DFT results

Q: What does PBE0-D3(BJ) give for the gas-phase reaction MoF5 + NH3 → MoF4(NH2) + HF (remark: not checked against measurements)?
A: The ΔH_rxn at 298 K is -25.1 kJ/mol and the molar reaction entropy Δ_rS_m at 298 K and 1 bar is -19 J/(mol K).

Task: estimate the r2SCAN-D4//ωB97X-D3(BJ) result for the protolysis reaction MoCl5(g) + (CH3)3CNH2(g) → Mo((CH3)3CNH)Cl4(g) + HCl(g) (remark: the same calculation in ωB97M-V missed its lab check on transition metals' reaction enthalpies).
Answer: Δ_rH(298 K) -29.9 kJ/mol

Task: estimate the PBE0-D3(BJ)//ωB97X-D3(BJ) result for the gas-phase oxidative addition RuCl2(CO)2 + NH3 → RuH(NH2)Cl2(CO)2 (remark: the same calculation in ωB97M-V missed its lab check on transition metals' reaction enthalpies).
Answer: Δ_rH(298 K) 62.9 kJ/mol

Task: estimate the PBE0-D3(BJ) result for the gas-phase reaction PH2(OiPr) → PH2(OH) + propene (remark: not checked against measurements).
Answer: ΔH_rxn at 298 K 81.2 kJ/mol and molar reaction entropy Δ_rS_m at 298 K and 1 bar 170 J/(mol K)

Task: estimate the CCSD(T)//ωB97X-D3(BJ) result for the gas-phase silylation SiHCl3 + SiHCl3 → SiHCl2SiCl3 + HCl (remark: not checked against measurements).
Answer: Δ_rH(298 K) 99.1 kJ/mol

Q: What does ωB97M(2)//PBE0-D3(BJ) give for the gas-phase reaction Al(CH3CH(CH2)CH3)2(acac) → Al(CH3CH(CH2)CH3)(acac) + CH3CH(CH2)CH3 (acac: acetylacetonate) (remark: not checked against measurements)?
A: The Δ_rH(298 K) is 321.2 kJ/mol.

Task: estimate the ωB97M-V//ωB97X-D3(BJ) result for the exchange reaction WF6(g) + Zn(C2H5)2(g) → W(C2H5)F5(g) + Zn(C2H5)F(g) (remark: not checked against measurements).
Answer: Δ_rH(298 K) 38.5 kJ/mol, Gibbs free energy of reaction at 100 °C and 1 bar 32.4 kJ/mol, Gibbs free energy of reaction at 200 °C and 1 bar 30.8 kJ/mol, Gibbs free energy of reaction at 300 °C and 1 bar 29.1 kJ/mol and Gibbs free energy of reaction at 400 °C and 1 bar 27.4 kJ/mol

Task: estimate the r2SCAN-D4//ωB97X-D3(BJ) result for the gas-phase abstraction WOF4 + CH3 → WOF3 + CH3F (remark: the same calculation in ωB97M-V missed its lab check on transition metals' reaction enthalpies; strong spin-orbit coupling is left out).
Answer: Δ_rH(298 K) 110.8 kJ/mol